{"formula": "CuIn₂Ga₂Sb₂PTe₂", "sg": "No. 119", "case": "Vac_Cu⁰ defect", "xc": "r2SCAN+rVV10", "ΔM_tot per vacancy [μ_B]": 0.00}
{"formula": "GaSiO₃", "sg": "No. 162", "xc": "r2SCAN+rVV10", "elongation of the Wulff shape": 1.11, "Wulff shape flatness": 1, "average surface energy of the equilibrium crystal shape [J/m²]": 1.43, "E_f of a 5 nm nanoparticle [eV per atom]": -2.381, "Wulff crystal sphericity": 0.957}
{"formula": "(010) CsGdMo₂O₈ surface", "sg": "No. 49", "xc": "DFT-r2SCAN", "remark": "may be polar", "specific surface energy [J/m²]": 1.10}
{"formula": "DyPtIn", "sg": "No. 62", "xc": "DFT-r2SCAN", "remark": "4f moments left out", "net magnetization [Bohr magnetons per atom]": 0.00}
{"formula": "Pt₁₅WSe₁₆", "sg": "No. 42", "xc": "DFT-r2SCAN", "enthalpy of formation [eV per atom]": -0.29}
{"formula": "antiperovskite Sr₃SnO", "sg": "No. 221", "xc": "HSEsol", "net magnetization [Bohr magnetons per atom]": 0.00}
{"formula": "Co3SnSi2", "sg": "P1", "xc": "DFT-r2SCAN", "enthalpy of formation [eV per atom]": -0.13}
{"formula": "CuMg2InSe4", "sg": "Pmn21", "xc": "DFT-r2SCAN", "shear modulus of elasticity [GPa]": 19, "modulus of elasticity in tension [GPa]": 52}
{"formula": "tetragonal BaTiO3", "sg": "P4mm", "lab value": "band gap 3.4 eV (bulk)", "xc": "DD-r2SCANH with spin-orbit coupling", "calculated band-gap energy [eV]": 3.86}
{"formula": "ZnN₂H₄Te", "sg": "No. 4", "xc": "r2SCAN+rVV10", "enthalpy of formation [eV per atom]": -0.25}
{"formula": "GeSiS3", "sg": "P21/c", "xc": "r2SCAN+D4", "volume [Å³ per atom]": 23.4}
{"formula": "In₂SnTe", "sg": "No. 122", "xc": "QSGW", "minimum direct band gap (QSGW) [eV]": 0.32}